Computed values

Formula; Symmetry; Case; Functional; Remark; Result
TiSi2-type TiGe₂ (010) surface; -; film thickness 13.0 Å; r²SCAN; -; work function φ 4.61 eV
ordered Mg₀.₅Zn₀.₅GeO₃; No. 146; neutral Zn vacancy, 40-atom supercell, referenced to the pure elements; GGA-PBEsol; -; defect formation energy 6.04 eV
CdGeFe₄O₈; No. 216; -; SCAN; doubtful: it includes the strain energy of another functional's geometry; energy relative to the composition-weighted average of GeFe₂O₄ and CdFe₂O₄ in their Fd3̄m forms 25.90 meV per atom
Ga₃Ti; -; (100) thin film, about 8 Å thick, with germanium in place of the outermost gallium; GGA-PBE; -; work function φ 4.25 eV
AlBAs₂ (112̄0) surface; No. 160; film thickness 9.1 Å; LAK; -; conduction band minimum below the vacuum level 4.37 eV
FeB (001) surface; No. 62; film thickness 4.0 Å; GGA-PBE; doubtful: it includes the strain energy of another functional's geometry; surface energy σ 2.67 J/m^2
CuBe₃; No. 12; neutral Be vacancy (site 1 of 3), Cu-rich limit, 24-atom supercell; DFT-LDA; -; defect formation energy 0.96 eV
CuAl (001) surface; No. 12; film thickness 13.0 Å; r²SCAN; -; work function φ 4.50 eV